crystal & space group & functional & result \\
\hline
Cs1 K1 Li2 Se4 Zr1 & P2 & DD-PBE0 & theoretical bandgap 4.16 eV \\
Mg2Cd3STe4 & R3m & DFT-PBEsol & softest optical mode frequency at q = 0 (negative if unstable) 20.66 cm^-1 \\